Simulation summary

Task: estimate the RPBE//r2SCAN+rVV10 result for the removal of one surface atom as AlBr2(g) on initially bare Al(100), after adsorbing 9.4 Br per nm² (1.27 nm² cell) (remark: not checked against measurements; a rebuilt layer, which a real surface needn't reach; an upper bound).
Answer: removal energy (at the easiest site found, with any ligands taken from the surface) 1.17 eV

Q: What does HSE06//r2SCAN+rVV10 give for the removal of one surface atom as InI(g) on clean InP(110) surface after uptake of 10.9 I atoms/nm² (in-plane supercell area: 1.47 nm2) (remark: not checked against measurements; a rebuilt layer, which a real surface needn't reach; an upper bound)?
A: The removal energy (at the easiest site found, with any ligands taken from the surface) is 1.47 eV.

Q: What does rev-vdW-DF2//r2SCAN+rVV10 give for the removal of one surface atom as H2O(g) on reconstructed alpha-cristobalite SiO₂(101) slab with NH₂, 3.7 HCl per nm² adsorbed (in-plane supercell area: 1.63 nm2) (remark: not checked against measurements; an upper bound; the surface is metastable, as it has a lower form)?
A: The removal energy (at the easiest site found, with any ligands taken from the surface) is 5.02 eV.

Q: What does HSE06//r2SCAN+rVV10 give for the removal of one surface atom as CCl2(g) on initially bare diamond(100), with symmetric dimers (2×1), after adsorbing 7.9 HCl per nm² (in-plane supercell area: 1.01 nm2) (remark: not checked against measurements; an upper bound; r2SCAN+rVV10's magnetism here may be an artefact)?
A: The removal energy (at the easiest site found, with any ligands taken from the surface) is 9.39 eV.

Q: What does r2SCAN+rVV10 give for the removal of one surface atom as CCl4(g) on H-passivated 4H-SiC(0001), one H per surface Si, after H→Cl exchange of 9.2 atoms per nm² (in-plane supercell area: 0.98 nm2) (remark: not checked against measurements; a rebuilt layer, which a real surface needn't reach; an upper bound; on the hexagonally stacked one of this polytype's two terraces)?
A: The removal energy (at the easiest site found, with any ligands taken from the surface) is 13.10 eV.

Task: estimate the rev-vdW-DF2//r2SCAN+rVV10 result for the removal of one surface atom as RhF3(g) on F-covered Rh(100) at a coverage of 27.9 F atoms/nm², starting from the clean surface (in-plane supercell area: 1.15 nm2) (remark: not checked against measurements; a rebuilt layer, which a real surface needn't reach; an upper bound; its electronic state is in doubt; r2SCAN+rVV10's magnetism here may be an artefact).
Answer: removal energy (at the easiest site found, with any ligands taken from the surface) 4.23 eV

Q: What does RPBE//r2SCAN+rVV10 give for the removal of one surface atom as SiCl(g) on OH-terminated Si(111) (one OH per top Si) with 7.8 OH per nm² replaced by Cl (in-plane supercell area: 1.15 nm2) (remark: not checked against measurements; an upper bound)?
A: The removal energy (at the easiest site found, with any ligands taken from the surface) is 4.87 eV.

Q: What does rev-vdW-DF2//r2SCAN+rVV10 give for the removal of one surface atom as ZnCl2(g) on InGaZnO₄ (amorphous, initially bare) after 2-for-1 substitution of Cl for O at 6.0 O sites per square nanometer (in-plane supercell area: 1.16 nm2) (remark: not checked against measurements; a rebuilt layer, which a real surface needn't reach; an upper bound; one patch of a glass that a learned potential made)?
A: The removal energy (at the easiest site found, with any ligands taken from the surface) is 1.96 eV.

Task: estimate the r2SCAN+rVV10 result for the removal of one surface atom as GeI4(g) on initially bare Ge(100), with buckled dimers (p(2×2)), after adsorbing 12.5 I per nm² (1.28 nm² cell) (remark: not checked against measurements; a lower structure may exist; a rebuilt layer, which a real surface needn't reach; an upper bound).
Answer: removal energy (at the easiest site found, with any ligands taken from the surface) 1.96 eV

Task: estimate the r2SCAN+rVV10 result for the removal of one surface atom as NO(g) on initially bare NbN (100) (2.6 nm⁻² N → O) (in-plane supercell area: 0.78 nm2) (remark: not checked against measurements; a rebuilt layer, which a real surface needn't reach; an upper bound).
Answer: removal energy (at the easiest site found, with any ligands taken from the surface) 7.68 eV

Task: estimate the r2SCAN+rVV10 result for the removal of one surface atom as NH3(g) on GaN(0001), with NH2 on three in four of the top Ga atoms and NH3 on the rest, after adsorbing 1.9 HCl per nm² (1.05 nm² cell) (remark: not checked against measurements; a rebuilt layer, which a real surface needn't reach; an upper bound; the polar slab has an unscreened field).
Answer: removal energy (at the easiest site found, with any ligands taken from the surface) 0.50 eV

Task: estimate the r2SCAN+rVV10 result for the removal of one surface atom as Ag(g) on N-covered Ag(111) at a coverage of 3.5 N atoms/nm², starting from the clean surface (in-plane supercell area: 0.86 nm2) (remark: not checked against measurements; a rebuilt layer, which a real surface needn't reach; an upper bound; r2SCAN+rVV10's magnetism here may be an artefact).
Answer: removal energy (at the easiest site found, with any ligands taken from the surface) 3.13 eV

Q: What does r2SCAN+rVV10 give for the removal of one surface atom as Ta(g) on initially bare cubic TaN(100), after replacing 2.6 N per nm² by 2 O each (0.77 nm² cell) (remark: not checked against measurements; a rebuilt layer, which a real surface needn't reach; an upper bound; r2SCAN+rVV10's magnetism here may be an artefact; the starting surface has a lower form)?
A: The removal energy (at the easiest site found, with any ligands taken from the surface) is 9.50 eV.

Task: estimate the RPBE//r2SCAN+rVV10 result for the removal of one surface atom as ZrBr4(g) on clean ZrN(100) surface after uptake of 4.8 Br atoms/nm² (in-plane supercell area: 0.84 nm2) (remark: not checked against measurements; an upper bound).
Answer: removal energy (at the easiest site found, with any ligands taken from the surface) 4.26 eV

Q: What does HSE06//r2SCAN+rVV10 give for the removal of one surface atom as H2O(g) on initially bare anatase TiO2(001), after adsorbing 5.5 HF per nm² (1.28 nm² cell) (remark: not checked against measurements; a rebuilt layer, which a real surface needn't reach; an upper bound; the starting surface has a lower form)?
A: The removal energy (at the easiest site found, with any ligands taken from the surface) is 0.84 eV.

Task: estimate the r2SCAN+rVV10 result for the removal of one surface atom as CuCl(g) on clean (111) surface of Cu₂O following HCl adsorption to a coverage of 14.5 molecules/nm² (in-plane supercell area: 1.24 nm2) (remark: not checked against measurements; a rebuilt layer, which a real surface needn't reach; an upper bound).
Answer: removal energy (at the easiest site found, with any ligands taken from the surface) 2.72 eV